First-principles data

We ran HSE on the (10-10) surface of Ba1 Co1 O2 (P3_121) (16.4 Å film) and found that its theoretical E_gap is 2.33 eV. When an aluminum atom occupying a silicon lattice site (next to 6 Sc and 3 Zr) in Sc1 Si1 Zr1 (P31m) (1 in 18) is calculated with GGA-PBEsol, the density of states N(E) averaged over approximately E_F ± 0.4 eV is 1.078 states/eV per atom. We ran r²SCAN on an indium atom occupying a lead lattice site (site 2 of 2) in Pb6 Se5 (C2/m) (1 in 18) (remark: doubtful: the cells may differ in a second way, such as a distortion that only some of them made, so their differences needn't come from the stated change) and found that its density of states N(E) averaged over approximately E_F ± 0.4 eV is 0.187 states/eV per atom. When a slab cut parallel to the (111) plane of Fe1 Ga6 Y2 (about 15 Å thick (on the ordered crystal's own axes)) is calculated with r²SCAN, the net spin moment is 0.25 μB per atom. When Ni1 Zn3 Zr1 (P2_1/m) is calculated with PET-OMat-S (machine-learned potential), the wavenumber of the lowest-lying optical phonon at the Brillouin zone centre (negative if imaginary) is 72.77 cm-1. We ran r²SCAN on a slab cut parallel to the (001) plane of Cr1 P4 (about 11 Å thick, with Sb for the outermost P) and found that its density of states N(E) averaged over approximately E_F ± 0.2 eV is 0.439 states/eV per atom. When a gold atom occupying a lead lattice site in Cl6 Cs1 In1 Pb1 (P312) (1 in 6) is calculated with GGA-PBEsol, the substitution energy is 3.15 eV. We ran HSE on the (010) surface of Ag2 Ba1 Te2 (Pnma) (4.6 Å film) and found that its theoretical smallest direct gap is 2.229 eV. We ran HSE on an oxygen atom occupying a nitrogen lattice site (site 6 of 8) in Hf1 N8 Ti5 Zr2 (R3m) (12.5% O) and found that its density of states N(E) averaged over approximately E_F ± 0.4 eV is 0.317 states/eV per atom. We ran r²SCAN on Pb5CdS6 (P-3m1) and found that its a-axis lattice constant is 4.160 Å and its c-axis lattice parameter is 20.41 Å. When the (111) surface of antifluorite K2IrBr6 (11.7 Å film) is calculated with HISS+SOC, the density of states N(E) averaged over approximately E_F ± 0.2 eV is 0.525 states/eV per atom. We ran r²SCAN on Cr1 Ir5 V4 (P4/mmm) and found that its a-axis lattice constant is 2.717 Å, its c-axis lattice parameter is 18.27 Å, its calculated density is 14.99 g/cm^3, its mean nearest-neighbor separation is 2.640 Å and its minimum distance between any two atoms is 2.606 Å. We ran GGA-PBEsol on the (010) surface of Al4 Ir1 Rh1 (C2/m) (7.1 Å film) and found that its surface energy is 2.29 J m-2. When neutral yttrium on the gold site in Au1 Rh3 Y2 (R-3m) (24-atom cell, from the pure elements) is calculated with GGA-PBEsol, the defect formation enthalpy ΔH_f is 1.18 eV. When the (100) surface of Nb5 Sn1 (Cmmm) (4.6 Å film) is calculated with r²SCAN, the work function Φ is 4.46 eV. When the (110) surface of Ag1 Au1 Sn1 (F-43m) (13.6 Å film) is calculated with r²SCAN, the work function Φ is 4.49 eV. We ran HSE on As substituting for S in a sheet of Ga2SeS (1 in 8) and found that its a-axis lattice constant is 3.726 Å, its lattice parameter b is 6.450 Å, its separation of the outermost nuclei along the surface normal is 4.837 Å, its average nearest-neighbor distance at the 3-coordinate dopant site is 2.412 Å and its per-atom area change ΔA/A_0 is 1.622 %. When the (0001) surface of Pd2 Pt7 (P-31m) (20.3 Å film) is calculated with DFT-LDA, the work function Φ is 6.07 eV. When neutral gallium on the aluminum site (site 3 of 4) in ordered Ga0.125Al0.875N (Fmm2) (64-atom cell, from the pure elements) is calculated with DFT-LDA (remark: doubtful: it includes the strain energy of another functional's geometry), the defect formation enthalpy ΔH_f is 2.40 eV. When a neutral potassium vacancy defect in K2 Mg1 Sn1 Te4 (I-42m) (32-atom cell) is calculated with r²SCAN, the avg. 1NN radial relaxation around the defect (+ outward, − inward) is -0.056 Å and the largest host-atom relaxation distance is 0.428 Å. When an arsenic atom occupying a sulfur lattice site (site 2 of 2) in a sheet of Mo3 S2 Se4 (16.7% As) is calculated with r2SCAN+rVV10, the total spin magnetic moment of the cell is 0.998 Bohr magnetons and the maximum spin magnetic moment on a single atom is 0.159 Bohr magnetons. We ran r²SCAN on As substituting for O (next to 1 Sn) in Ruddlesden-Popper Ba2SnO4 (I4/mmm) (1 in 20) and found that its substitution energy is 6.20 eV. When Sr3SnGe2F18 (R32) is calculated with SevenNet-l3i5+D3(BJ) (machine-learned potential), the volume is 16.1 Å³/atom. When a sodium atom occupying a copper lattice site in stannite Cu2ZnGeSe4 (1 in 8) is calculated with r²SCAN, the a-axis lattice constant is 5.602 Å, the c-axis lattice parameter is 11.38 Å, the average nearest-neighbor distance at the 4-coordinate dopant site is 2.656 Å and the volumetric strain based on volume per atom is 2.507 %. We ran HSE on a neutral phosphorus vacancy defect (site 2 of 3) in La2 P4 Rh3 Zn1 (P-4m2) (30-atom cell) and found that its density of states N(E) averaged over approximately E_F ± 0.4 eV is 0.305 states/eV per atom. When C7 Hf3 Ta4 (P1) is calculated with vdW-DF3-opt2, the density of states N(E) averaged over approximately E_F ± 0.4 eV is 0.265 states/eV per atom. We ran GGA-PBEsol on La1 Ni1 Pt1 Sc1 Zn4 (Amm2) and found that its volume is 17.4 Å³/atom. When a slab cut parallel to the (100) plane of Ag1 Rh2 Sn2 (about 11 Å thick (on the ordered crystal's own axes), with Co for the outermost Rh) is calculated with DFT-LDA, the work function Φ is 4.60 eV. When S3 Zr2 (R-3) is calculated with r²SCAN, the density of states N(E) averaged over approximately E_F ± 0.4 eV is 0.418 states/eV per atom. When a neutral oxygen self-interstitial in At1 Cs4 O5 (I4) (30-atom cell, from the pure elements) is calculated with MS-PBEl (remark: doubtful: it includes the strain energy of another functional's geometry), the defect formation enthalpy ΔH_f is 1.77 eV. We ran GGA-PBEsol on the (11-20) surface of Be6 Ni1 Zn1 (R-3m) (5.5 Å film) and found that its work function Φ is 5.05 eV. When a slab cut parallel to the (100) plane of Cr1 Na3 O4 (about 10 Å thick (on the ordered crystal's own axes), with Se for the outermost O) is calculated with HSE (remark: doubtful), the theoretical E_gap is 1.48 eV.